We ran ωB97X-D3(BJ) on gaseous GeFI2⁻ (singlet, anion of: fluorodiiodogermyl radical) and found that its interatomic distance d(Ge-F) is 1.798 Å, its Ge–I distance (center to ligand) is 2.670 Å, its F–Ge–I valence angle is 96 deg and its bond angle ∠(I–Ge–I) is 98 deg. When wurtzite Al0.67Sc0.33N with Mg on 8.33% of the cation sites and Ti on 8.33% of the cation sites (stress-free, one quasi-random Al24Sc16Ti4Mg4N48 cell) is calculated with HSE06 (remark: the same calculation in r2SCAN+rVV10 missed its lab check; functionals disagree widely), the k_t² is 34.1 %. We ran PBE0-D3(BJ)//ωB97X-D3(BJ) on the gas-phase ion-pair formation e⁻ + AlMe(OH) → Al(OH)⁺ + CH3⁻ + e⁻ (remark: not checked against measurements) and found that its thermodynamic threshold energy at 0 K is 10.48 eV. We ran r2SCAN + T-matrix and Boltzmann transport on a C-for-Ge substitution in zinc-blende GeSi (ordered model, charge q = 0) (remark: this method missed its lab check; the real, disordered material conducts heat much less well) and found that its lattice thermal conductivity κL (300 K, 1e17 defects/cm³) is 128 W/m-K, its lattice thermal conductivity at 300 K for a defect concentration of 1 × 10¹⁸ cm⁻³ is 126 W/m-K, its κ_lat(300 K) at a defect concentration of 1×10¹⁹ cm⁻³ is 116 W/m-K, its κL at 300 K with 1 × 10²⁰ defects/cm³ is 74.3 W/m-K and its 300 K lattice thermal conductivity at a defect density of 1E21 cm-3 is 28.9 W/m-K. When an O atom (bonded to 2 Ga and 1 Zn; 2.86 Å from the defect) at an O vacancy holding two H (charge 0; as two H on metals; the missing O was bonded to 3 Ga; nearest metals Ga at 1.6 Å, Ga at 2.2 Å, Ga at 3.1 Å, Zn at 3.2 Å and Ga at 3.3 Å) in amorphous Ga-Zn oxide (Ga:Zn = 2:1) is calculated with r²SCAN (remark: not checked against measurements; a learned potential made the glass; with the core hole its sign may differ), the O 1s BE shift (initial state only) vs. mean O BE of the defect-free film is -0.01 eV and the initial-state contribution to the O 1s binding energy shift, referenced to the same atom with no defect present is -0.06 eV. We ran ωB97M-V//ωB97X-D3(BJ) on the dissociation of SiHBrI2⁻ into SiBrI2⁻ and H in the gas phase (remark: not checked against measurements) and found that its dissociation energy D_0 is 1.67 eV. When one impact of a neutral 25 eV Ar atom on a-SiO2 surface model carrying 1.4 free OH per square nanometre (incident along the normal, aimed at a point 0.1 Å from the middle of the widest gap between the top atoms, on a line that passes 0.78 Å from O 3.4 Å below the top and 1.48 Å from Si 3.7 Å below the top, slab at 0 K) is calculated with r2SCAN molecular dynamics (remark: not checked against measurements; one trajectory, not a mean; a learned potential made the glass), the exit angle of the scattered Ar from the surface normal is 22 deg and the angle through which the reflected Ar projectile is deflected from its original direction is 158 deg. We ran r2SCAN ΔSCF on HSE06 geometries on the mean line of the regular O atoms inside the amorphous SiO2 on the channel's upper face in a stack of HfO2/SiO2 on Si(001) (model 2) (remark: one small model of the interface) and found that its O 1s core-level binding energy referenced to the Si VBM, calibrated against one measured line is 532.54 eV. When a short-circuited NiSi2(111)/Al0.67Sc0.33N(0001)/NiSi2(111) capacitor with a wurtzite film and Si-terminated electrodes (8 cation planes thick, ordered alloy with zigzag chains of the rarer cation, fluorite-type NiSi2 strained to fit the film, abrupt single-domain model, at the interface that the polarization points toward) is calculated with r2SCAN+rVV10 (remark: not checked against measurements), the number of contacts per unit area between film Sc and electrode Ni atoms is 1.2 per nm², the minimum distance between Sc in the film and Ni in the electrode is 2.94 Å and the ⟨d⟩ of Sc(film)–Ni(electrode) contacts is 2.94 Å. When an O atom (neighbours Ga at 1.83 Å (which has 4 O), Ga at 1.85 Å (3 O), Zn at 1.97 Å (4 O); 2.92 Å from the defect) at an O vacancy (charge +1; the missing O was bonded to 1 In, 1 Ga and 2 Zn; nearest metals Ga at 1.8 Å, Zn at 2.0 Å, In at 2.5 Å, Zn at 2.6 Å and Ga at 3.2 Å) in amorphous 1:1:4 indium-gallium-zinc oxide is calculated with HSE06 on r2SCAN geometries (remark: a learned potential made the glass; this form is never the stable one in HSE06), the s-like net spin within the atom's PAW radius is 0.003 electrons and the spin-up minus spin-down p occupancy of the atom's PAW sphere is 0.056 electrons. When w-Al0.75Sc0.25N:B with B at 8.33% of cation sites ((0001) thin film under 0% biaxial strain, one quasirandom Al32Sc12B4N48 supercell, monodomain state) is calculated with r²SCAN (remark: not checked against measurements), the stiffness matrix element C11 is 303 GPa, the stiffness matrix element C12 is 137 GPa, the stiffness matrix element C13 is 121 GPa, the stiffness matrix element C33 is 248 GPa and the stiffness matrix element C44 is 101 GPa. When a Cl atom (in Cl3Hf; bonded to Hf, and to La of the surface) of the adsorbed product of the step HfCl4 → HfCl3* + Cl* on pristine hexagonal La2O3(0001) (at a coverage of 0.83/nm²) is calculated with r2SCAN ΔSCF on r2SCAN+rVV10 geometries (remark: not checked against measurements; the product may have lower forms; a little less sure, as it converged slowly), the Cl 2p3/2 binding energy shift relative to Cl bonded to Hf in gas-phase HfCl4 is -2.74 eV and the final-state term of ΔBE(Cl 2p3/2) vs. gas-phase HfCl4 (reference Cl bonded to Hf) is -1.17 eV. When the band of the symmetric C-H stretch of CH3 bonded to N (the lower in wavenumber of 2 such; 2 modes per cell) at the reacting site after the step Ge-H* + Hf(NEtMe)4 → Ge-Hf(NEtMe)3* + HNEtMe on Ge(100)-(2×1):H with one H bonded to each Ge of every dimer (1.3 nm² supercell) is calculated with r2SCAN+rVV10 (remark: not checked against measurements; this method's intensities are noisy on Si and Ge, and weak ones by twofold or more; the product may have lower forms), the IR band intensity per simulation cell (electric field along the surface normal) is 3.5 km/mol. We ran r²SCAN on the oxygen recoil atom in cubic MgO (Fm-3m) (individual trajectory, 184-atom cell, T = 0 K, struck atom bound to 6 Mg atoms and given 67.5 eV of kinetic energy, directed about 3° from [111] and 53° from the direction of a bonding partner, Mg atom 3.6 Å forward along the recoil axis at a lateral offset of 0.2 Å) (remark: not checked against measurements) and found that its total formation energy of the relaxed residual defects is 10.05 eV. We ran PBEsol (partly with r2SCAN force constants) + T-matrix and Boltzmann transport on Zr on B's site in cubic BAs (F-43m) (charge +1, Zr relaxed off the site, no free-carrier scattering) (remark: the same calculation in r2SCAN missed its lab check on dopants that give free carriers; from a small supercell, whose images affect the defect strongly) and found that its lattice thermal conductivity κL (300 K, 1e17 defects/cm³) is 1220 W/m-K, its lattice thermal conductivity at 300 K for a defect concentration of 1 × 10¹⁸ cm⁻³ is 953 W/m-K, its κ_lat(300 K) at a defect concentration of 1×10¹⁹ cm⁻³ is 361 W/m-K and its κL at 300 K with 1 × 10²⁰ defects/cm³ is 98.0 W/m-K. We ran PBEsol on the fcc Cu(111) / 6 atomic planes of Ta-terminated anti-CdI2-type Ta2N(0001) / fcc Cu(111) junction (stacking sequence from the bottom, 13:9:13 surface-cell match, coherency strain at most 0.8%, relative azimuthal rotation of close-packed rows between neighbours 14° then 14°, untwinned leads of identical orientation) (remark: the same calculation in r2SCAN missed its lab check; an idealized interface) and found that its work of adhesion Wad of the interface between Ta2N and the top Cu layer is 4.19 J/m². When CH3NCH2O adsorbed on the Cu (111) facet is calculated with optB88-vdW//rev-vdW-DF2 (remark: the same calculation in rev-vdW-DF2 missed its lab check), the formation energy relative to CH4(g), NH3(g), H2O(g) and H2(g) is 2.63 eV. When an As–vacancy defect pair (As_N–v_N) in GaN (charge-state-specific ground-state geometry) is calculated with DD-r2SCAN (remark: not checked against measurements), the P_min (q = 0), lowest principal value of the elastic dipole tensor Pij (P > 0 for expansion) is 13.3 eV, the intermediate principal elastic dipole component, charge 0 (sign convention: positive = expansive) is 15.1 eV and the largest principal value of the elastic dipole tensor in charge state 0 (positive for lattice expansion) is 27.9 eV. When aluminum interstitial in amorphous CaMgSi2O6 (charge state q = +2, electron chemical potential at midgap, average over the cells' most stable sites) is calculated with r2SCAN+rVV10 on r2SCAN geometries (remark: not checked against measurements; a learned potential made the glass; charge or spin leaves the guest in some cells), the solution energy with respect to elemental bulk Al is -1.02 eV and the E_sol vs. isolated Al atom is -4.76 eV. We ran B2GP-PLYP-D3(BJ)//ωB97X-D3(BJ) on the gas-phase DEA reaction RuI(CO)3 + e⁻ → Ru(CO)3⁻ + I (remark: not checked against measurements) and found that its thermodynamic threshold energy at 0 K is 0.35 eV. We ran r2SCAN+rVV10 on an O atom (in C12H27HfO3; bonded to C and Hf) of the adsorbed product of the step O-H* + Hf(OtBu)4 → O-Hf(OtBu)3* + tBuOH on hydroxylated (-111) surface of monoclinic HfO2 with 2.3 terminal and 2.3 bridging OH groups per nm² (at a coverage of 0.76/nm²) (remark: the product may have lower forms) and found that its bond length d(O-C) is 1.42 Å, its bond length d(O-Hf) is 1.96 Å and its height above the topmost non-hydrogen atom of the adsorbate-free surface is 2.6 Å. We ran r2SCAN-D4//ωB97X-D3(BJ) on gaseous LaH2(OH) (name: dihydrido(hydroxo)lanthanum) (remark: not checked against measurements) and found that its vertical IP is 8.16 eV, its adiabatic ionisation energy to the rearranged cation is 6.04 eV, its vertical electron affinity is 0.64 eV, its adiabatic electron affinity (AEA) is 0.70 eV and its VDE of the anion is 0.78 eV. We ran PW6B95-D3(BJ)//ωB97X-D3(BJ) on the gas-phase formation of SiH3Cl and H2 from SiH4 and HCl by protonolysis and found that its enthalpy of reaction at 298 K is -76.1 kJ mol⁻¹. When the unimolecular decomposition MoBr2(CO)4⁻ → Br⁻ + MoBr(CO)4 in vacuum is calculated with ωB97M-V//ωB97X-D3(BJ) (remark: not checked against measurements), the dissociation energy D_0 is 2.44 eV. When the reaction Si-O + HF → Si-F + H-O of one molecule with one Si-O bond in porous OSG (SiCOH) with CH3/Si = 2/3 (Si27C18O45H54 cell) (at the saddle point, single site chosen for low TS energy (bond length 1.64 Å, attacked Si bound to 3 O and 1 C, leaving O bound to 2 Si at 128° to the reacting bond)) is calculated with r2SCAN+rVV10 (remark: the glass is a bond-switching model), the net charge on the attacked Si by Bader partitioning is 3.14 e, the net Bader charge on the departing O is -1.58 e, the partial charge (Bader) on the molecule's F is -0.82 e and the Bader charge q(H) of the transferred atom is 0.70 e. When RuO4 adsorbed on a full inhibitor layer of pyridine (bound by pyridine → pyridine*; 2.5 per nm²), less one molecule per cell, on pristine Ru(0001) (1.57 nm² periodic slab, gas held at 10 Pa) is calculated with transition-state theory on optB88-vdW//r2SCAN+rVV10 (remark: not checked against measurements; with estimated vibrations), the log10 of the equilibrium fractional coverage by the intact molecule at 250 °C, ignoring reactions is 0.0. We ran LAK on r2SCAN geometries on a Ga atom (bonded to 4 O at 1.82 to 1.94 Å) in low-density amorphous InGaZnO4 (4.75 g/cm³) (defect-free, melt-quenched sample 8) (remark: such values missed their lab check; a learned potential made the glass) and found that its ⁷¹Ga C_Q is -24.5 MHz. We ran scalar-relativistic r2SCAN on an isolated pair of neutral Se and La atoms (lowest electronic state found) and found that its HOMO level at 0.7 Å separation is -3.65 eV, its HOMO level at 0.8 Å separation is -2.46 eV, its HOMO level at 0.9 Å separation is -2.45 eV, its HOMO level at 1 Å separation is -2.13 eV, its HOMO level at 1.1 Å separation is -2.73 eV and its HOMO level at 1.2 Å separation is -2.82 eV. When an O atom (bonded to 2 H, and to Ti of the surface) of intact adsorbed H2O on clean TiN(100) (at a coverage of 0.86/nm²) is calculated with r2SCAN on r2SCAN+rVV10 geometries, the O Bader charge (ground state) is -1.31 e, the atoms-in-molecules (AIM) charge on O with the core vacancy present and its charge counted is -1.50 e and the adsorbate Bader electron gain in the core-hole state (overstates charge transfer) is 0.83. We ran LAK on r2SCAN geometries on interstitial H (charge 0; as H on metal; nearest metals Zn at 2.0 Å, Zn at 2.1 Å, Ga at 2.8 Å, Zn at 2.9 Å and Ga at 3.0 Å) in amorphous 2:2:1 indium-gallium-zinc oxide (remark: not checked against measurements; a learned potential made the glass; this form is never the stable one in HSE06) and found that its rms width of the whole ESR spectrum from In, Ga and H hyperfine coupling is 21.1 mT, its root-mean-square width of the entire electron spin resonance spectrum arising from indium, gallium and hydrogen hyperfine interactions (neglecting the nucleus that broadens it most) is 1.8 mT and its participation ratio (PR) of the spin density as a fraction of a roughly 170-atom cell is 0.024. When a near-interface Ge dangling-bond defect backed by one Ge and two Si at SiO2 on relaxed Si0.5Ge0.5(001) (0.5 Å into the Si0.5Ge0.5 from interface 2, total charge 0, reaction: Ge• + H2 → Ge-H + H) is calculated with HSE06 + transition-state theory with a kT/h prefactor (remark: one path at one site in one model; the released atom ends up bonded, not free; this method missed its lab check), the log10(k_reverse [s⁻¹]) at 125 °C, incl. ZPE is 1.2 and the log10(k_reverse [s⁻¹]) at 400 °C, incl. ZPE is 6.2. We ran LDA on PBEsol geometries on non-crystalline CaSi (melted and then quenched) (remark: a learned potential made the glass) and found that its density of states at the Fermi energy N(EF) is 0.33 states/(eV atom) and its energy above the Cmcm crystal is 0.213 eV/atom.